Computed values

Formula, Space group, Functional, Result
Bi2CoPd3O8, P-1, r²SCAN+U, average partial charge on bismuth by Bader partitioning 1.93 e; average partial charge on cobalt by Bader partitioning 1.50 e; average partial charge on palladium by Bader partitioning 0.97 e; average partial charge on oxygen by Bader partitioning -1.03 e
orthorhombic Ca2N3Ta, Cmc21, r²SCAN, n-type DOS effective mass 0.67 m_e; conduction-band effective DOS at room temperature 1.4e+19 cm^-3; ΔE to next CB 0.77 eV; mh 1.2 m_e; hole density-of-states effective mass 2.4 m_e; VB effective density of states at room temperature 9.2e+19 cm^-3
tetragonal BaCl4Pt, I-4m2, r²SCAN+rVV10 shifted to the HSE06 gap, no(589 nm) 1.89; refractive index along the c axis at 589 nm 1.70
triclinic F5KZr, P-1, r²SCAN, mean K Bader volume 19.0 Å^3; mean Zr Bader volume 9.3 Å^3; mean F Bader volume 13.4 Å^3